DFT results

* orthorhombic PbZrO₃: BEEF-vdW calculated density 7.77 g/cc, energy relative to competing phases 4 meV/atom; vs experimental value: density 8.3 g/cm³
* Pb₁₆O₁₅Te in P1, No. 1, spin polarisation off: HSE06+D3 E_f -0.94 eV/atom
* Sm₂FeIr₃ in R-3m, No. 166, (10-11) face: DFT-r2SCAN work function φ 3.08 eV
* Y₂AuGe in Amm2, No. 38: DFT-r2SCAN highest Γ-point phonon frequency without LO–TO splitting 179 cm^-1
* Bi2TeS5 in P21/m: r²SCAN+rVV10 E_f -0.22 eV/atom
* Hf₂TiO₆ in Pbcn, No. 60: DD-RSH-CAM with spin-orbit coupling calculated VBM–CBM gap 6.33 eV
* CoPt₂ in I4₁/amd, No. 141, interstitial H atom: DFT-r2SCAN Eb of one added H atom -0.20 eV, excess volume of the cell with one added H atom over the pristine cell 3.3 Å^3, total magnetic moment of the cell with one extra H atom relative to the pristine cell 0.06 μ_B, decrease in total magnetic moment on adding one H atom -0.06 μ_B
* YSc₃O₆ in P2₁/m, No. 11: r²SCAN+rVV10 net spin moment 0.00 Bohr magnetons per atom
* CdBiSb in P1, No. 1: r²SCAN+rVV10 E_f 0.06 eV/atom
* TiFe₅ in F-43m, No. 216: DFT-r2SCAN calculated density 7.10 g/cc, energy relative to competing phases 5 meV/atom, cohesive energy (E_coh) 4.77 eV/atom, density of states at the Fermi energy 0.41 per eV per atom
* Mg₈Pd₄₀BiSb₇ in I4/mmm, No. 139, (101) face: DFT-r2SCAN surface energy 1.23 J m⁻²
* ZnBe₂S₃ in Fdd2, No. 43: DFT-r2SCAN bulk modulus 90 GPa
* Mn₃Cr₂Si₃O₁₂ in Ia-3d, No. 230: r²SCAN+U bulk modulus 169 GPa
* ScTeSe4 in C2/m: optB86b-vdW cell volume per atom 25.8 Å^3/atom
* WSb3C8N8H20F24 in P1: DFT-HSE06 calculated minimum direct band gap 2.22 eV
* Cd2ZnTe2Se in Imm2, elements: metals: r²SCAN+rVV10 formation energy E_f of the most favorable swap defect between two different elements -0.07 eV
* Ni in Fm-3m: r²SCAN+rVV10 net spin moment 0.75 Bohr magnetons per atom; vs experimental value: saturation moment per atom 0.6 μB (bulk)
* Mg₈Hg₃BeSe₁₂ in P1, No. 1: HSEsol cell volume per atom 25.5 Å^3/atom
* AgAsO₃ in R-3, No. 148, neutral O vacancy, O-rich limit: DFT-r2SCAN E_f 3.08 eV
* LiSb₂(PO₄)₃ in P2₁/c, No. 14: DD-r²SCANH with spin-orbit coupling calculated VBM–CBM gap 5.89 eV
* Ac7Rh5 in C2/m, (001) surface: DFT-r2SCAN surface energy 0.67 J m⁻²
* HfGe₂O₆ in C2/c, No. 15, (310) face: DFT-r2SCAN surface energy 1.11 J m⁻²
* K₇Ca₈Bi₈MgCl₄₈ in P1, No. 1: DFT-PBEsol E_f -1.73 eV/atom
* LiNiAsO4 in Pnma: DFT-r2SCAN cell volume per atom 10.5 Å^3/atom
* NaGdF₄ in P1, No. 1: DFT-r2SCAN (remark: the magnetic order is undecided) net spin moment 1.17 Bohr magnetons per atom
* Cu2MgSiTe4 in I-4: r²SCAN+rVV10 cell volume per atom 27.4 Å^3/atom
* Ca2Nb3O8 in C2/m, (22-1) surface: DFT-r2SCAN surface energy 0.86 J m⁻²
* Ti₄AlC₃ in P6₃/mmc, No. 194, (10-12) face: DFT-PBEsol surface energy 2.47 J m⁻²
* monoclinic Sr₂CaWO₆: DFT-r2SCAN calculated density 5.93 g/cc, energy relative to competing phases -38 meV/atom, cohesive energy (E_coh) 6.13 eV/atom
* Cu₃Ga₃Te₄Se₂ in C2, No. 5: DFT-r2SCAN bulk modulus 59 GPa
* RhPSe in P2₁3, No. 198: DFT-r2SCAN cell volume per atom 16.5 Å^3/atom
* ordered CdTe₀.₂Se₀.₈ in I-4m2, No. 119, (100) face: DFT-r2SCAN surface energy 0.34 J m⁻²